[DFT-LDA] hcp Cd, pressurized to 4 GPa: lowest Γ-point phonon frequency excluding acoustic modes (imaginary reported as negative) = 51.90 cm^-1
[r2SCAN meta-GGA] WMoCSi (space group P3m1): lowest Γ-point phonon frequency excluding acoustic modes (imaginary reported as negative) = 168.5 cm^-1, ρab (phonon-limited, 300 K) = 31.82 μΩ·cm, c-axis resistivity due to electron-phonon scattering at 300 K = 14.97 μΩ·cm, electron-phonon coupling constant λ = 0.339, electronic MFP λe (T = 300 K) = 7.380 nm
[DFT (PBEsol)] half-Heusler ZrNiGe: lowest Γ-point phonon frequency excluding acoustic modes (imaginary reported as negative) = 218.2 cm^-1, optical birefringence (extraordinary minus ordinary) = 0.000
[DFT (PBEsol)] rock-salt YS (space group Fm-3m), +1% uniaxial strain along [110]: lowest Γ-point phonon frequency excluding acoustic modes (imaginary reported as negative) = 295.8 cm^-1, electron-phonon coupling constant λ = 0.612, electronic MFP λe (T = 300 K) = 5.079 nm
[DFT (PBEsol)] MgGeN2 (space group P3m1): lowest Γ-point phonon frequency excluding acoustic modes (imaginary reported as negative) = 153.9 cm^-1, average lattice thermal conductivity at 300 K = 55.25 W m⁻¹ K⁻¹, basal-plane (⊥ c) lattice thermal conductivity at T = 300 K = 62.95 W m⁻¹ K⁻¹, c-axis lattice thermal conductivity at 300 K = 39.86 W m⁻¹ K⁻¹, average κL at 300 K (isotopically pure) = 61.72 W m⁻¹ K⁻¹
[PET-OMAD-S (machine-learned potential)] HfTaC (space group R3m): lowest Γ-point phonon frequency excluding acoustic modes (imaginary reported as negative) = 132.8 cm^-1
[r2SCAN meta-GGA] Sc2GaN3 (space group Immm): lowest Γ-point phonon frequency excluding acoustic modes (imaginary reported as negative) = 58.69 cm^-1
[EAM (force field)] AgCuAl2 (space group P2/m) (remark: doubtful: it relaxed to a cell whose proportions differ from the given one's by over 8%): lowest Γ-point phonon frequency excluding acoustic modes (imaginary reported as negative) = 91.65 cm^-1